According to HSE06+D3, a free-standing 2D crystal of vanadium oxydifluoride in Imm2, orthorhombic (2 layers) has a net magnetization of 0.2 μB/atom.
According to GGA-PBEsol, Fe1 Ti2 V1 (110) in P4/mmm, tetragonal (6.2 Å film) (remark: doubtful) has a net magnetization of 0.2 μB/atom.
At the GGA-PBEsol level, Ir1 Ni1 O4 (001) in P2/c, monoclinic (5.0 Å film) shows a net magnetization of 0.0 μB/atom.
At the HSE level, a free-standing 2D crystal of Mn1 O4 Pd1 in C2/m, monoclinic (1 layer) (remark: not the ground state) shows a net magnetization of 0.5 μB/atom.